DFT results

At the GFN1-xTB (tight binding) level, rhombohedral tin lead germanide Sn<sub>4</sub>PbGe<sub>5</sub> (space group R3m) (remark: without LO-TO splitting) shows a highest optical phonon frequency at Γ of 238 cm-1.